Calculated properties

1. wurtzite AlN with B on 16.7% of the cation sites, (0001) film at +3% biaxial strain, one quasi-random Al40B8N48 cell, lowest unconstrained path found for polarization reversal in 48 formula units: HSE06 on r2SCAN+rVV10 geometries (remark: not checked against measurements) polarization switching barrier 68.0 meV per formula unit
2. near-interface Ge dangling-bond defect backed by one Ge and two Si at SiO$_{2}$ on relaxed Si$_{0.75}$Ge$_{0.25}$(001), 0.9 Å into the Si0.75Ge0.25 from interface 1, total charge +1, reaction: Ge-H + H on an anion → bare Ge + H2: HSE06 + transition-state theory with a kT/h prefactor (remark: one path at one site in one model; the reactants have a lower arrangement; this method missed its lab check) log10 of the ZPE-corrected forward rate constant in s⁻¹ at 125 °C 10.4, log10 of the ZPE-corrected forward rate constant in s⁻¹ at 400 °C 11.7
3. freestanding (10$\bar{1}$0)-oriented film of wurtzite ZnO (P63mc, 6 cation layers thick), 2×1 cell, with 1 H2O taken up on each face per 34 Å² cell: r2SCAN+rVV10 (remark: this method missed its lab check) surface energy γ (mean of both faces, relative to the crystal and free H2O at 0 K) 0.64 J m⁻², mean H$_{2}$O uptake energy per molecule, relative to the adsorbate-free film (negative if downhill) -1.364 eV
4. a-WO$_{3}$ surface (4.1 OH nm⁻²) representing the native oxide of tungsten, reaction OH* + AcOH → OAc* + H2O (AcOH = acetic acid), 1.46 nm² cell, gas at 10 Pa: transition-state theory on r2SCAN+rVV10 (remark: this method missed its lab check on sticking probabilities; from a constrained structure, not a true saddle; one patch of a glass that a learned potential made; with estimated vibrations) lg(r$_{net}$ / s⁻¹) per site, competing pathways excluded, T = 150 °C -1.2, lg(r$_{net}$ / s⁻¹) per site, competing pathways excluded, T = 250 °C -0.8, lg(r$_{net}$ / s⁻¹) per site, competing pathways excluded, T = 350 °C -0.5, lg(r$_{net}$ / s⁻¹) per site, competing pathways excluded, T = 450 °C -0.3
5. MeNCH2 adsorbed on hydroxylated α-Al2O3(0001), with 15.3 bridging OH per nm², coverage 0.73 per nm², intact: RPBE-D3//r2SCAN+rVV10 (remark: not checked against measurements) binding energy to the surface (negative if bound) -0.50 eV
6. the gas-phase reaction SiMe3(NMe2) + HF → SiMe2F(NMe2) + CH4: CCSD(T)//PBE0-D3(BJ) enthalpy change of the reaction at 298 K -162.9 kJ mol⁻¹
7. non-crystalline In–Ga–Zn oxide with [In]:[Ga]:[Zn] = 4:1:1, In atom (bonded to 6 O at 2.11 to 2.42 Å), defect-free, quenched sample 4: r²SCAN (remark: such values missed their lab check, which had only other elements; a learned potential made the glass) nuclear quadrupole interaction constant C_Q(¹¹⁵In) -99 MHz, η$_{Q}$ 0.52
8. the reaction Cu(CF3C(O)CC(CF3)O)(vtms)* → Cu(vtms)* + CF3C(O)CC(CF3)O* on Cu(111), vtms: vinyltrimethylsilane, SiC5H12: optB88-vdW//rev-vdW-DF2 (remark: this method puts whole depositions too far uphill) reaction energy at infinite separation of the adsorbed species 0.27 eV
9. rock-salt MgO, P replacing O, neutral, 1 unpaired electron: PBEsol radial distance R of the 6 nearest Mg atoms from P 2.29 Å
10. wurtzite AlN with In on 16.7% of the cation sites, with the dopants filling whole columns along c, stress-free, Al40In8N48 cell: HSE06 low-frequency dielectric constant for E ⊥ c, clamped cell 8.31, ε$_{∥}$(0) for E ∥ c at fixed strain 9.78
11. adsorbed H$_{2}$ on Pt(111): rev-vdW-DF2 intramolecular H–H bond length of the adsorbed species 0.76 Å
12. substrate-free Hf$_{0.5}$Zr$_{0.5}$O$_{2}$ film 5 cation layers thick, cut parallel to the (101) plane of the non-polar Pbcn crystal, indexed on a 4.9 × 5.7 × 5.2 Å cell, Hf and Zr in alternate planes, bare: r2SCAN+rVV10 (remark: not checked against measurements; it may have no barrier to the lower form; only metastable) distance between cation planes 1 and 2, counting from the side with the higher vacuum potential 1.266 Å, distance between cation planes 2 and 3, counting from the side with the higher vacuum potential 2.031 Å, distance between cation planes 3 and 4, counting from the side with the higher vacuum potential 1.851 Å, distance between cation planes 4 and 5, counting from the side with the higher vacuum potential 1.554 Å
13. amorphous HfO$_{2}$ surface with an OH density of 6.7 nm⁻², reaction [C4H9S]* + Hf(MeCp)2Me(OMe) → Me* + [C4H9S]Hf(MeCp)2(OMe) (Hf(MeCp)2Me(OMe) = methoxo(methyl)bis(methylcyclopentadienyl)hafnium) at a full inhibitor layer of butanethiol (bound by BuSH + OH* → C4H9S* + H2O; 3.3 per nm²), less one molecule per cell,, 1.19 nm² cell: rev-vdW-DF2//r2SCAN+rVV10 (remark: not checked against measurements; one patch of a glass that a learned potential made) transition-state energy relative to the separated reactants 0.68 eV, surface reaction barrier starting from the adsorbed state 1.51 eV, reaction energy from the separated reactants to the adsorbed products 0.64 eV, ΔE$_{r}$ for non-interacting reactants going to non-interacting products 1.42 eV
14. Au (Fm-3m), free-standing 0.41 nm thick (100) film, 2 atomic layers, 300 K, current along [011]: r²SCAN (remark: not checked against measurements) ballistic conductance per unit width 5.28 G₀/nm, ballistic conductance per unit area 0.991 ×10¹⁵ S/m², Sharvin conductance per unit area relative to the bulk value 1.10, CRTA conductivity divided by the bulk value at identical τ 1.12
15. Ge dangling bond backed by two O and one Ge near the GeO$_{2}$/Ge(001) interface (model 2), 1.1 Å into the amorphous GeO2 from interface 1, total charge +1, reaction: Ge-H + H on an anion → bare Ge + H2: HSE06 + transition-state theory with a kT/h prefactor (remark: one path at one site in one model; the bonds that change differ from those named; not checked against measurements) log10 of the ZPE-corrected forward rate constant in s⁻¹ at 125 °C -4.8, log10 of the ZPE-corrected forward rate constant in s⁻¹ at 400 °C 2.7, log10 of the backward rate constant in s⁻¹, including ZPE correction, at 125 °C 5.6, log10 of the backward rate constant in s⁻¹, including ZPE correction, at 400 °C 8.8
16. low-density a-InGaZnO$_{4}$ (ρ = 4.75 g/cm³), In atom (neighbours O at 2.04, 2.06, 2.13, 2.18 and 2.31 Å; nearest metal Ga at 2.92 Å; 4.5 Å from the defect) at an O vacancy (charge +1; the missing O was bonded to 1 In and 3 Zn; nearest metals In at 2.1 Å, Zn at 2.1 Å, Zn at 2.4 Å, Zn at 3.0 Å and Zn at 3.1 Å): LAK on r2SCAN geometries (remark: not checked against measurements; a learned potential made the glass; it may ionize in a larger cell; the isotropic part lacks core polarization; this form is never the stable one in HSE06) a$_{iso}$(¹¹⁵In) 217 MHz, ¹¹⁵In A-tensor principal value (smallest by absolute value) 214 MHz, ¹¹⁵In A-tensor principal value (middle by absolute value) 214 MHz, ¹¹⁵In HFCC (largest-magnitude principal component) 224 MHz